First-principles data

## K2MgZrSe2S2 in P2/m
MVS results
electron band mass: 0.69 mₑ

## NaTaBr6 (sodium tantalum bromide) in C2/m, isolated sheet, 2 layers
HSE06+D3 results
remark: doubtful
electron band mass: 1.55 mₑ

## Cs4H2FBr in Pmmm
rMS-RPBEl results
electron band mass: 0.70 mₑ

## AsSeCl in P21/m
r2SCAN+D3(BJ) results
electron band mass: 0.58 mₑ

## ZnTiO3 (zinc titanium oxide) in Cmc21
DFT (LDA) results
remark: doubtful
electron band mass: 1.81 mₑ

## Ge2STe in Pmc21, isolated sheet, 4 layers
r2SCAN+rVV10 results
remark: doubtful
electron band mass: 0.58 mₑ

## Pb8Mg2TeS5Se4 in Amm2
SCAN+rVV10 results
electron band mass: 0.33 mₑ

## Ta2Co2AlSb (tantalum cobalt aluminum antimonide) in I-42d
hybrid DFT (HSE06) results
electron band mass: 0.95 mₑ

## InAl2As2Sb in I-4m2
TASK results
electron band mass: 0.16 mₑ

## RbK3Na2As2 in P3m1
r2SCAN+rVV10 results
electron band mass: 0.14 mₑ

## InSb3S2Te4 in P1, isolated sheet, 2 layers
HSE06+D3(BJ) results
electron band mass: 0.37 mₑ

## MgCdZnSe3 (magnesium cadmium zinc selenide) in Imm2
DFT-PBEsol results
electron band mass: 0.11 mₑ

## K5H4F in Immm
MGGAC results
electron band mass: 0.67 mₑ

## LiScI4 (lithium scandium iodide) in C2/m
TM results
remark: doubtful
electron band mass: 1.24 mₑ

## CaOCl in C2/m, isolated sheet, 3 layers
rVV10 results
remark: doubtful
electron band mass: 0.87 mₑ

## SrMg5O6 (strontium magnesium oxide) in C2/m
DFT (r2SCAN) results
electron band mass: 0.35 mₑ

## LiBa3SrBi3O12 in R-3m
hybrid DFT (HSE06) results
electron band mass: 0.34 mₑ

## Mg2Cd2Te3S in Cm
DFT (r2SCAN) results
electron band mass: 0.19 mₑ

## In3TaO4 (indium tantalum oxide) in Imm2
MS1 results
remark: doubtful
electron band mass: 0.44 mₑ

## Al2Te5 (aluminum telluride) in Cmc21
rev-vdW-DF2 results
electron band mass: 0.32 mₑ

## Ga2TeS5 in P1
DFT (r2SCAN) results
electron band mass: 0.86 mₑ

## CsLiSeO4 in F-43m
DFT (r2SCAN) results
electron band mass: 0.63 mₑ

## PbAt2 in R-3m, isolated sheet, 2 layers
r2SCAN+rVV10 results
electron band mass: 0.19 mₑ

## CoPTe in Pbca
DFT (r2SCAN) results
electron band mass: 1.22 mₑ

## FrAsH in C2/m
r2SCAN+SOC results
electron band mass: 0.35 mₑ

## Be3Zn3SiGe5As12 in C2
DFT-PBEsol results
electron band mass: 0.18 mₑ

## CsRbCaH4 (cesium rubidium calcium hydride) in Cmcm
DFT (r2SCAN) results
electron band mass: 0.82 mₑ

## SbSe2 in C2/m, isolated sheet, 1 layer
r2SCAN+D3(BJ) results
electron band mass: 0.36 mₑ

## Ca2PdPtO6 (calcium palladium platinum oxide) in P312
DFT (r2SCAN) results
remark: doubtful
electron band mass: 1.67 mₑ

## InSbSe in Pm
r2SCAN+D3(BJ) results
electron band mass: 0.36 mₑ

## KIn2F7 in Cmmm
vdW-DF2 results
electron band mass: 0.47 mₑ

## MgCuAgI4 (magnesium copper silver iodide) in I-4
DFT (r2SCAN) results
electron band mass: 0.26 mₑ